Task: estimate the DFT-PBE result for P substituting for Se (site 1 of 2) in Mg2SSe in P3m1 (1 in 8).
Answer: lattice constant a 4.114 Å, c-axis lattice parameter 13.56 Å, doped-site bond distance d_avg, averaged over the 4 nearest neighbours 2.537 Å and relative change in mean atomic volume -0.302 %

Q: What does MACE-MPA-0 (machine-learned potential) give for orthorhombic RbAlO2 in Pna21?
A: The E_f is -2.68 eV atom⁻¹.

Task: estimate the r2SCAN+D4 result for trigonal ordered Hg0.5Zn0.5O(11-20) surface in P3m1 (3.4 Å film) (remark: doubtful).
Answer: EA 4.01 eV

Q: What does DFT-PBEsol give for trigonal Li2SnN2(10-11) surface in P-3m1 (5.0 Å film)?
A: The valence band maximum below the vacuum level is 3.14 eV.

Task: estimate the HSE06@PBE result for trigonal ordered Ga0.5Al0.5P(11-20) surface in P3m1 (3.8 Å film).
Answer: valence band maximum below the vacuum level 6.38 eV

Q: What does DFT (LDA) give for a slab cut parallel to the (010) plane of Ag2InSn (about 10 Å thick (on the ordered crystal's own axes), with Au for the outermost In) (remark: doubtful)?
A: The average DOS within approximately ±0.2 eV of the Fermi level is 0.278 states/eV per atom.

Q: What does DFT-PBE give for monoclinic La2CdSnO6(001) surface in P21/c (6.0 Å film)?
A: The EA is 3.13 eV.

Task: estimate the DFT (LDA) result for a neutral aluminum monovacancy (next to 3 As and 1 Sb) in triclinic In4Al2As3Sb3 in P1 (24-atom cell, from the pure elements) (remark: doubtful: it includes the strain energy of another functional's geometry).
Answer: defect formation energy 3.03 eV

Task: estimate the DFT-PBE result for the (11-20) surface of Al2PAs in R3m (9.9 Å film).
Answer: surface energy per unit area 0.79 J m⁻²

Task: estimate the DFT-PBE result for an iron-on-molybdenum substitution (site 2 of 2) in trigonal MoSiC2 in P3m1 (1 in 8).
Answer: average DOS within approximately ±0.4 eV of the Fermi level 0.392 states/eV per atom

Task: estimate the DFT-PBEsol result for trigonal H2Cd2O2BrCl(11-20) surface in P3m1 (3.7 Å film).
Answer: EA 4.04 eV

Q: What does DFT-PBEsol give for hexagonal PtTe(10-10) surface in P63/mmc (18.3 Å film)?
A: The average DOS within approximately ±0.2 eV of the Fermi level is 0.531 states/eV per atom.

Q: What does DFT-r2SCAN give for a phosphorus-on-germanium substitution in tetragonal ordered Si1.5Ge0.5C in I-4m2 (1 in 5)?
A: The average DOS within approximately ±0.4 eV of the Fermi level is 0.101 states/eV per atom.

Task: estimate the PET-OMat-S (machine-learned potential) result for the (100) surface of SrCu2Sb2 in P4/nmm (4.5 Å film).
Answer: surface energy per unit area 0.49 J m⁻²

Task: estimate the DFT-r2SCAN result for hexagonal ordered Hf0.25Ti0.75(0001) surface in P63/mmc (9.3 Å film).
Answer: average nearest-neighbour interatomic distance 2.788 Å, slab thickness d between the centres of the outermost atoms 6.947 Å and smallest interatomic separation 2.767 Å

Task: estimate the DFT-PBEsol result for trigonal Sn2GeSeTe2(11-20) surface in P3m1 (6.5 Å film).
Answer: EA 4.22 eV

Q: What does DFT-PBE give for a chlorine-on-oxygen substitution (next to 1 Ge) in tetragonal Sn2GeSiO8 in I-4 (6.25% Cl)?
A: The calculated widest gap in the density of states around EF is 0.810 eV and the calculated gap between the highest occupied and lowest unoccupied levels is 0.000 eV.

Task: estimate the HSE06@PBE result for orthorhombic Li2TaNbO6(010) surface in Amm2 (9.8 Å film).
Answer: EA 3.67 eV

Task: estimate the GLLB-SC result for α-CsPbBr3.
Answer: electron effective mass 0.25 m0

Q: What does PBE+D3(BJ) give for a neutral platinum monovacancy (site 1 of 3) in trigonal ordered PtS0.5Se1.5 in P-3m1 (36-atom cell)?
A: The mean outward NN displacement Δr around the defect is 0.029 Å and the maximum host-atom displacement is 0.123 Å.

Q: What does rigid-ion Morse (force field) give for trigonal ordered Mg0.5Zn0.5O in P3m1?
A: The average volume per atom is 11.8 Å3/atom.

Task: estimate the DFT (LDA) result for monoclinic ordered Cd0.5Zn0.5O(010) surface in Cm (6.8 Å film) (remark: doubtful: it includes the strain energy of another functional's geometry).
Answer: surface energy per unit area 1.15 J m⁻²

Q: What does DFT-PBE give for Cl substituting for O (next to 5 Mg and 1 Zn) in Mg5ZnO6 in C2/m (1 in 12)?
A: The substitutional energy is 6.05 eV.

Task: estimate the DFT-r2SCAN result for orthorhombic MnNiF4 in Cmmm.
Answer: highest spin moment of any atom 4.150 μ_B

Q: What does DFT-r2SCAN give for rhombohedral B2Al3P4As in R3m?
A: The lattice constant a is 3.636 Å and the c-axis lattice parameter is 45.68 Å.

Task: estimate the optB88-vdW result for a (11-20)-oriented surface of gray antimony (Sb) (10.9 Å film) (remark: doubtful: it includes the strain energy of another functional's geometry).
Answer: surface energy per unit area 0.54 J m⁻²

Q: What does DFT-PBE give for the (100) surface of TiPtSi2 in Pmn21 (4.0 Å film)?
A: The average DOS within approximately ±0.2 eV of the Fermi level is 0.569 states/eV per atom.

Q: What does DFT-r2SCAN give for a bismuth-on-tellurium substitution (site 1 of 4) in monoclinic Pt3Se2Te4 in Cm (12.5% Bi)?
A: The average DOS within approximately ±0.4 eV of the Fermi level is 0.263 states/eV per atom.

Q: What does DFT-PBE give for Zn4Te2SeS in P-42m?
A: The compression modulus is 52 GPa.

Task: estimate the PET-MAD-S 1.6+D3(BJ) (machine-learned potential) result for orthorhombic ordered GaP0.5As0.5(110) surface in Pmc21 (3.4 Å film).
Answer: surface energy per unit area 0.65 J m⁻²

Q: What does DFT-PBEsol give for Al3InAsSb3 in R3m?
A: The compression modulus is 54 GPa.

Task: estimate the DFT-r2SCAN result for a neutral mercury monovacancy in orthorhombic Hg2SiO4 in Fddd (28-atom cell, from the pure elements) (remark: doubtful: it includes the strain energy of another functional's geometry).
Answer: defect formation energy 4.08 eV